{"formula": "rhombohedral ZrNb₂CrC₄", "sg": "R3m", "xc": "MACE-MPA-0 (machine-learned potential)", "Hill-averaged shear modulus GH [GPa]": 154.7, "polycrystalline Young's modulus (Hill) [GPa]": 392.5, "c11 [GPa]": 468.9, "c12 [GPa]": 171.6, "c13 [GPa]": 196.4, "c33 [GPa]": 479.5}
{"formula": "Hg3Zn2Te5", "sg": "R3m", "xc": "PET-MAD-S 1.6 (machine-learned potential)", "Hill-averaged shear modulus GH [GPa]": 15.76, "polycrystalline Young's modulus (Hill) [GPa]": 41.99, "c11 [GPa]": 64.85, "c12 [GPa]": 29.60, "c13 [GPa]": 27.17, "c33 [GPa]": 79.23}